Calculated properties

Calculations on titanite-type CaSi$_2$O$_5$ in C2/c with HSE06 hybrid DFT yield a computed min. direct gap of 7.27 eV.